Simulation summary

When Pt-site Au (Au_{Pt}) in tetragonal Al2NiPt (I4/mmm) (on 1 of 8 sublattice sites) is calculated with AM05, the density of electronic states g(E) within roughly 0.4 eV on either side of the Fermi level is 0.391 states/eV per atom.
We ran DFT-PBEsol on C-site B (B_{C}) (next to 1 Hf and 3 Mo) in trigonal MoHf2SiC4 (P3m1) (on 1 of 16 sublattice sites) and found that its density of electronic states g(E) within roughly 0.4 eV on either side of the Fermi level is 0.281 states/eV per atom.
When orthorhombic ordered Ba0.5Ca0.5LiZn (Amm2) is calculated with SCAN, the density of electronic states g(E) within roughly 0.4 eV on either side of the Fermi level is 0.644 states/eV per atom.
When a neutral Ge vacancy (next to 4 Sn) in SnGeSi (P3m1) (24-atom cell) is calculated with DFT (LDA), the density of electronic states g(E) within roughly 0.4 eV on either side of the Fermi level is 0.274 states/eV per atom.
We ran AM05 on LuNiZnIn (F-43m) (remark: doubtful) and found that its density of electronic states g(E) within roughly 0.4 eV on either side of the Fermi level is 0.424 states/eV per atom.
We ran DFT-PBEsol on As-site Se (Se_{As}) in tetragonal Y2AsBr3 (P4/mmm) (on 1 of 4 sublattice sites) and found that its density of electronic states g(E) within roughly 0.4 eV on either side of the Fermi level is 0.184 states/eV per atom.
We ran BLYP on hexagonal Pd5Sr (P6/mmm) and found that its density of electronic states g(E) within roughly 0.4 eV on either side of the Fermi level is 0.842 states/eV per atom.
When a neutral vacancy on the C sublattice (V_{C}) in AlTi2C MAX phase (P63/mmc) (32-site supercell) is calculated with DFT-PBE, the density of electronic states g(E) within roughly 0.4 eV on either side of the Fermi level is 0.506 states/eV per atom.
When hexagonal WC (P-6m2) is calculated with DFT (r2SCAN), the density of electronic states g(E) within roughly 0.4 eV on either side of the Fermi level is 0.136 states/eV per atom.
We ran TPSS on tetragonal NiTiSi (P4/nmm) and found that its density of electronic states g(E) within roughly 0.4 eV on either side of the Fermi level is 0.633 states/eV per atom.
When Y4Ge3 (I-43d) is calculated with DFT (r2SCAN), the density of electronic states g(E) within roughly 0.4 eV on either side of the Fermi level is 0.397 states/eV per atom.
When monoclinic NiPt2Pd3Ge3 (Pm) is calculated with revTPSS, the density of electronic states g(E) within roughly 0.4 eV on either side of the Fermi level is 0.267 states/eV per atom.
When Ta-site Sb (Sb_{Ta}) in trigonal Nb2TaZrN4 (P3m1) (on 1 of 4 sublattice sites) is calculated with DFT-PBEsol, the density of electronic states g(E) within roughly 0.4 eV on either side of the Fermi level is 0.286 states/eV per atom.
When Te-site Bi (Bi_{Te}) in trigonal ordered SnS1.5Te0.5 (P3m1) (on 1 of 4 sublattice sites) is calculated with optB88-vdW, the density of electronic states g(E) within roughly 0.4 eV on either side of the Fermi level is 0.275 states/eV per atom.
When Ta-site Zr (Zr_{Ta}) in hexagonal TaCrSe4 (P-6m2) (on 1 of 4 sublattice sites) is calculated with rev-vdW-DF2 (remark: doubtful), the density of electronic states g(E) within roughly 0.4 eV on either side of the Fermi level is 0.474 states/eV per atom.
We ran DFT (LDA) on Si5C2Ge2Sn (R3m) and found that its density of electronic states g(E) within roughly 0.4 eV on either side of the Fermi level is 0.234 states/eV per atom, its Hill-averaged shear modulus G_H is 46.31 GPa, its Young's modulus E in the Hill approximation is 119.2 GPa, its elastic constant C11 is 128.7 GPa, its elastic constant C12 is 55.83 GPa and its elastic constant C13 is 64.43 GPa.
We ran DFT-PBEsol on a neutral interstitial C atom (C_{i}) in fcc iridium (27-site supercell) and found that its density of electronic states g(E) within roughly 0.4 eV on either side of the Fermi level is 0.957 states/eV per atom.
We ran WC on Zn-site Ga (Ga_{Zn}) in beta-Zn2BaP2 (Ga doping level: 25%) and found that its density of electronic states g(E) within roughly 0.4 eV on either side of the Fermi level is 0.232 states/eV per atom.
We ran GFN1-xTB (tight binding) on Sb substituting for Sn in SnCSi6 (R3m) (1 in 4) (remark: doubtful: this method may have relaxed the cell to another structure than the given one) and found that its density of electronic states g(E) within roughly 0.4 eV on either side of the Fermi level is 0.357 states/eV per atom.
When substitutional Co (Co_{Cu}) in fcc copper (on 1 of 27 sublattice sites) is calculated with DFT-PBEsol, the density of electronic states g(E) within roughly 0.4 eV on either side of the Fermi level is 0.389 states/eV per atom, the spin polarisation of the electronic states near the Fermi level is -15.18 %, the net magnetic moment of the simulation cell (spin only) is 0.421 μ_B and the highest spin magnetic moment among all atomic sites is 0.450 μ_B.
We ran DFT (r2SCAN) on orthorhombic RuCo2Hf3B3 (Amm2) (remark: doubtful: the average over energy may be far from the value at the Fermi level itself, and can even change the other way) and found that its density of electronic states g(E) within roughly 0.4 eV on either side of the Fermi level is 0.350 states/eV per atom.
When FeB-type titanium monosilicide is calculated with DFT (LDA), the density of electronic states g(E) within roughly 0.4 eV on either side of the Fermi level is 0.422 states/eV per atom.
We ran DFT-PBE on tetragonal ZnPt5P (P4/mmm) (remark: doubtful) and found that its density of electronic states g(E) within roughly 0.4 eV on either side of the Fermi level is 0.405 states/eV per atom.
When C15 Zn2Mg (Fd-3m) is calculated with PW91 (remark: doubtful), the density of electronic states g(E) within roughly 0.4 eV on either side of the Fermi level is 0.297 states/eV per atom.